| Compound | System | Functional | Remark | ⁸⁹Y isotropic hyperfine coupling constant [MHz] | ⁸⁹Y uniaxial hyperfine constant (A∥ − a_iso)/2 [MHz] |
|---|---|---|---|---|---|
| cubic O3Y2 | (Ca_Y + Hf_Y) complex, charge -1, spin 1/2, on the Y site with 6 O at a mean 2.28 Å and the Y site with 6 O at a mean 2.28 Å, about C1 symmetry, nucleus: Y with 6 O at 2.24 to 2.39 Å, 3.8 Å from the atom with the most spin | hybrid DFT (HSE06) | hardly checked against measurements for such a metal; the orbital term is left out, and may be large; the isotropic part lacks core polarization | -21.7 | -2.64 |
| monoclinic HfO2 | (Y_Hf + Li_i) complex, charge -1, spin 1/2, about C1 symmetry, nucleus: Y with 7 O at 2.16 to 2.33 Å, part of the defect, 3.51 Å from the atom with the most spin | DD-PBE0 on HSE06 geometries | hardly checked against measurements for such a metal; this charge is never the stable one; the isotropic part lacks core polarization | 0.11 | -0.08 |